- O6Si2Sn (C2): revPBE+D3 calculated band gap 3.5 eV
- BaPbZr2O6 (Amm2): PBE0@PBE calculated band gap 5.9 eV
- C4Cr3Nb3 (P-3m1), at 5 GPa: r²SCAN+rVV10 (remark: doubtful) calculated band gap 0.0 eV
- CaCrO4 (I41/amd), +1.5% biaxial strain in the (001) plane, other dimensions held: DFT-LDA calculated band gap 2.2 eV